Simulation summary

Within DD-RSH-CAM, Fe incorporated on the Zn sublattice in zinc-blende ZnS (remark: this method missed its lab check on levels) is found to have a full width at half maximum of the emission band at 300 K for electron capture at charge +1 of 0.36 eV.